Simulation summary

formula, space group, method, result
MgHg2Zn5Se8, P3m1, PET-OMAD-S+D3(BJ) (machine-learned potential), atomic volume 23.5 Å³/atom
orthorhombic ScPb2NbO6, "Amm2, no. 38", r²SCAN, atomic volume 14.0 Å³/atom
monoclinic Y2AuZn, "Pm, no. 6", HSE, atomic volume 23.7 Å³/atom
rhombohedral Ca2AsPS6, "R3, no. 146", HSE06+D3, a-axis length 6.567 Å; unit cell dimension c 20.15 Å; mass per unit volume 2.505 g/cm3; average nearest-neighbor distance 2.238 Å; smallest first-neighbour distance of calcium 2.829 Å; longest Ca bond length in the first coordination shell 2.909 Å